Simulation summary

| Formula | Case | Functional | Remark | Si Bader charge [e] | Overall QTAIM (Bader) charge of the ligands [e] | Δz of the Si atom (positive outward) [Å] | Length of the shortest bond between Si and a surface atom [Å] | N_b(Si–surface), remaining |
|---|---|---|---|---|---|---|---|---|
| a-SiO2, 1.4 free OH per square nanometre | top Si atom (originally bonded to 4 O) carrying 1 Me2amd (the surface has 1 H on its O atoms; Me2amd = N,N'-dimethylacetamidinate), 1.45 nm² cell | r2SCAN+rVV10 | a state may be metastable; one patch of a glass that a learned potential made; the site is in a strained three-membered ring; the surface is metastable, as it has a lower form | 3.32 | -0.74 | -0.22 | 1.61 | 2 |